{"compound": "half-Heusler TiPtGe", "space_group": "F-43m", "system": "at 6 GPa", "method": "PET-OMAD-S (machine-learned potential)", "bulk modulus [GPa]": 191}